NaCl-type CsF, -3% biaxial strain in the (001) plane by GLLB-SC (remark: doubtful) => orientationally averaged effective hole mass (harmonic average) 0.962 m_e
ordered Mg0.5Zn0.5Se [P3m1, trigonal], -1.5% biaxial strain in the (0001) plane, other dimensions held by LDA => orientationally averaged effective hole mass (harmonic average) 0.336 m_e, E_strain 4.869 meV atom⁻¹, mean in-plane normal stress in the tension-positive convention -2.173 GPa